Task: estimate the LAK on r²SCAN geometries result for a Zn atom (bonded to 4 O; 3.51 Å from the defect) at an O vacancy holding two H (charge 0; as two H on metals; the missing O was bonded to 2 In and 1 Ga; nearest metals Ga at 1.8 Å, In at 2.3 Å, Zn at 2.8 Å, In at 2.9 Å and Zn at 3.5 Å) in amorphous InGaZnO4 (cooled at 270 K/ps) (remark: such values missed their lab check; a learned potential made the glass; includes a lasting rearrangement of the glass).
Answer: ⁶⁷Zn quadrupolar coupling constant C_Q 38.9 MHz